When half-Heusler ScNiSb is calculated with r2SCAN, the bulk modulus is 112 GPa. As measured, Ni3Al (L1_2, Pm-3m) has a bulk modulus of 179.3 GPa. When Ni3Al (Cmmm, No. 65) is calculated with PBEsol, the bulk modulus is 202 GPa.